DFT results

[DFT (LDA)] CoSe (No. 166), 2D slab, 2 layers: cleavage energy = 0.2 J/m2
[HSE06+D3] ZrSnS3Se (Cm), sheet, 1 layer: cleavage energy = 0.2 J/m2
[rVV10] HfPt3S8 (C2/m), sheet, 1 layer: cleavage energy = 0.4 J/m2
[rVV10] MgPt3O8 (No. 166), 2D slab, 2 layers: cleavage energy = 0.5 J/m2